Al6P5As in P-4m2, +0.8% uniaxial strain along [001] / DFT (PBEsol) / ΔE vs. the undeformed cell 0.322 meV/atom / uniaxial stress (tension positive) 0.654 GPa